Simulation summary

CC(O)CHC(C)O on the (211) surface of rhodium precovered with 5.6 oxygen atoms per nm², 1.07 nm² surface supercell / rev-vdW-DF2 (remark: this method missed its lab check on clean surfaces; the layer rearranges into a higher form than its reference, and a lower one may exist; the search may have missed a lower arrangement of the layer) / formation energy (against CH4(g), H2O(g) and H2(g)): 7.30 eV / change in adsorption energy from the clean surface (positive if weaker): 1.53 eV
adsorbed MoI₂ on the Mo–Si-terminated t-MoSi₂(110) surface (t = tetragonal) / r²SCAN+rVV10//rev-vdW-DF2 (remark: the same calculation in rev-vdW-DF2 missed its lab check) / formation energy (against Mo(s), HI(g) and H2(g)): -3.05 eV